DFT-r2SCAN predicts that Sb2OSSe [C2/m] has a computed energy band gap of 1.19 eV.

DFT-PBEsol predicts that Pt2YMg [Fm-3m, No. 225] has a DOS near EF (about ±0.2 eV) of 0.482 states/eV per atom, a Fermi velocity averaged over the Fermi surface of 7.608 10⁵ m/s, a modulus of rigidity (Hill average) of 23.21 GPa, a VRH-averaged elastic modulus E of 65.44 GPa, a single-crystal elastic constant C11 of 137.3 GPa and a single-crystal elastic constant C12 of 113.2 GPa.

PET-OMat-S (machine-learned potential) gives MnPdPt3Zn3 [Pmmm] a volume of 14.7 Å3/atom.

DFT-HSE06 predicts that the ordered Ta0.5Nb0.5N(10-10) surface [P-62m, No. 189] (film thickness 14.6 Å) has a work function of 4.46 eV.